Calculated properties

| crystal | space group | case | method | remark | substitution energy [eV] |
|---|---|---|---|---|---|
| ScTiCu₄Al₂ | P4/mmm | Hg_Al (14-fold site), substituted fraction x = 1/8 | PET-MAD-S 1.6 (machine-learned potential) | - | 0.83 |
| Mn | I-43m | Ag substituting for Mn (site 4 of 4), 1 in 29 | PBEsol | doubtful: the cells may be in different spin or electronic states, so their differences needn't come from the stated change | 2.71 |
| Ca₆MoO₈ | I4/mmm | In_Ca, substituted fraction x = 1/12 | PBEsol | - | 4.26 |
| Ba₂AlTaO₆ | R-3m | Zn_Al (site 1 of 2), substituted fraction x = 1/4 | PET-OMat-S (machine-learned potential) | - | 4.76 |
| WVS₃Se | P3m1 | P_S (site 1 of 6), substituted fraction x = 1/18 | HSE06+D3(BJ) | - | 2.10 |
| WSTe | - | In_W (6-fold site) in a sheet, substituted fraction x = 1/12 | LDA | doubtful: it includes the strain energy of another functional's geometry | 3.35 |
| ScS | P6₃/mmc | In_Sc, substituted fraction x = 1/16 | MACE-MPA-0 (machine-learned potential) | - | 3.65 |
| AgZn₂GaSe₄ | Pm | Sn_Ga, substituted fraction x = 1/4 | PET-OMat-S (machine-learned potential) | - | 0.80 |
| wurtzite GaAs | - | Sb_As, substituted fraction x = 1/24 | r2SCAN+SOC | doubtful: it includes the strain energy of another functional's geometry | 0.68 |
| V₆AlGe | Pm-3 | Ga_Ge, substituted fraction x = 1/4 | PBEsol | - | 0.72 |
| TaNb₂C₃ | C2/m | O_C (site 1 of 2), substituted fraction x = 1/18 | r2SCAN+rVV10 | doubtful | -2.88 |
| HfTeH₂ | R3m | As_Te, substituted fraction x = 1/16 | r2SCAN | doubtful | 0.70 |
| ZnSnPSb | I2₁2₁2₁ | C_P, substituted fraction x = 1/8 | HSE06 | doubtful: it includes the strain energy of another functional's geometry | 3.39 |
| LiLaPtSn | F-43m | Ir_Pt, substituted fraction x = 1/8 | AM05 | doubtful: it includes the strain energy of another functional's geometry | 1.26 |
| Sb₂STe₂ | R-3m | As_Sb, substituted fraction x = 1/14 | MACE-MPA-0+D3(BJ) (machine-learned potential) | - | 0.46 |
| HfRh₃B | Pm-3m | Zr_Hf, substituted fraction x = 1/7 | r2SCAN | - | 0.08 |
| ZrZn3 | Pm-3m | Ta substituting for Zr, 1 in 8 | optB88-vdW | doubtful: it includes the strain energy of another functional's geometry | 0.99 |
| Hf₅AgSn₃ | P6₃/mcm | Zr_Hf (7-fold site), substituted fraction x = 1/20 | OFR2 | doubtful: it includes the strain energy of another functional's geometry | -0.34 |
| Zr₆IrSn₂ | P-62m | Bi_Sn, substituted fraction x = 1/6 | r2SCAN+SOC | doubtful: it includes the strain energy of another functional's geometry | 0.37 |
| K2Te3 | Pnma | Ba substituting for K, 1 in 16 | r2SCAN+D3(BJ) | - | -1.46 |
| HfZr₃S₄Se₄ | P3 | As_S (next to 1 Hf and 2 Zr), substituted fraction x = 1/12 | PBEsol | doubtful: it includes the strain energy of another functional's geometry | 2.45 |
| kagome KV₃Sb₅ | - | Bi_Sb (6-fold site), substituted fraction x = 1/15 | r2SCAN+rVV10 | doubtful: it includes the strain energy of another functional's geometry | 0.71 |
| TiS | P-6m2 | Cu substituting for Ti, 1 in 18 | PBEsol | - | 3.69 |
| Fe₁₃Ge₃ | Pm-3m | Li_Ge, substituted fraction x = 1/6 | PBEsol | - | 1.75 |
| Sc₇NiCl₁₂ | R-3 | Zr_Sc (next to 6 Cl), substituted fraction x = 1/14 | MACE-MPA-0 (machine-learned potential) | - | 1.54 |
| Zr₅Te₆ | P-3m1 | K_Zr (site 1 of 4), substituted fraction x = 1/15 | PET-OMat-S (machine-learned potential) | - | 1.80 |
| Ba₂In₂O₅ | Ima2 | Al_In (4-fold site), substituted fraction x = 1/8 | vdW-DF2 | doubtful: it includes the strain energy of another functional's geometry | -4.38 |
| LaCuIn | P31m | Sn_In, substituted fraction x = 1/9 | r2SCAN+SOC | doubtful: it includes the strain energy of another functional's geometry | -0.24 |
| WAl₁₂ | Im-3 | Cu_Al, substituted fraction x = 1/48 | AM05 | doubtful: it includes the strain energy of another functional's geometry | 0.46 |
| TaW₃ | P4/mmm | Nb_W (next to 8 W), substituted fraction x = 1/24 | r2SCAN | - | -0.01 |
| Sc₆TeO₁₂ | R-3 | Ga_Sc, substituted fraction x = 1/12 | PBEsol | doubtful: the cell isn't fully relaxed | 4.84 |
| SrAg₆Sn₂ | P4/mmm | Pb_Ag (14-fold site), substituted fraction x = 1/24 | r2SCAN+SOC | doubtful: it includes the strain energy of another functional's geometry | 0.68 |